According to rVV10, Cr substituting for Mn in H4MnPO5F (P-1) (1/4 substitution) (remark: doubtful) has a calculated widest gap in the density of states around EF of 0.962 eV.